DFT results

When Fe7Ge in I4/mmm is calculated with PET-OMat-S (machine-learned potential), the K0 is 136 GPa.
When Mn2Zr2CSn2 in I4/mmm is calculated with DFT (r2SCAN), the calculated band-gap energy is 0.00 eV.
When BiKN2 in Fd-3m is calculated with TASK, the calculated band-gap energy is 0.00 eV.
We ran RPA@PBEsol on CaAu3Ni2 in P6/mmm (remark: doubtful: it includes the strain energy of another functional's geometry) and found that its formation energy from the elements is -0.23 eV per atom.
When crystalline borazine (BNH2) is calculated with HISS, the average electron effective mass is 1.63 m_0.
We ran PET-OMat-S (machine-learned potential) on SnAgCu in R-3m and found that its K0 is 75 GPa.
We ran SCAN+rVV10 on ZnFe8Nb3 in P3m1 (remark: not the ground state) and found that its magnetization M is 1.08 μB/atom.
When CsLiWO4 in I-4 is calculated with GW (G₀W₀@HSE06), the calculated direct band gap is 7.424 eV.